Calculations on the amorphous Al₂O₃–Ni interface with DFT (r2SCAN) (remark: a learned potential made the glass) yield a work function Φ of the detached electrode of 4.39 eV and a work per unit area to separate the interface without relaxation of 1.66 J/m^2.
With DFT (r2SCAN), we obtain for the amorphous ZrO₂–Nb₃Au interface (remark: a learned potential made the glass) a work function Φ of the detached electrode of 4.00 eV and a work per unit area to separate the interface without relaxation of 2.60 J/m^2.